crystal & symmetry & functional & heat of formation [eV atom⁻¹] \\
\hline
trigonal Co$_{7}$GeSi & No. 156 & MACE-MPA-0 (machine-learned potential) & -0.12 \\
Zn5Se4Te & Imm2 & PET-OMAD-S (machine-learned potential) & -0.61 \\